{"formula": "theta-Al2O3", "sg": "C2/m", "case": "Si on Al's site next to Si on Al's site, charge +1, spin 1/2, on the Al site with 4 O at a mean 1.77 Å and the Al site with 4 O at a mean 1.77 Å, about Cs symmetry, nucleus: Al with 6 O at 1.86 to 2.00 Å, 3.31 Å from the atom with the most spin", "xc": "PBEsol on HSE06 geometries", "remark": "this charge is never the stable one; the isotropic part lacks core polarization", "²⁷Al Fermi contact coupling A_iso [MHz]": 87.7, "²⁷Al dipolar hyperfine coupling b (A∥ = a_iso + 2b) [MHz]": 4.03}
{"formula": "wurtzite AlN", "sg": "P63mc", "case": "Ga on Al's site next to Zn on Al's site, charge 0, spin 1/2, about Cs symmetry, nucleus: Al with 4 N at 1.87 to 1.90 Å, 1.9 Å from the atom with the most spin, mean of 2 alike", "xc": "HSE06", "remark": "the isotropic part lacks core polarization", "²⁷Al Fermi contact coupling A_iso [MHz]": -23.6, "²⁷Al dipolar hyperfine coupling b (A∥ = a_iso + 2b) [MHz]": 1.06}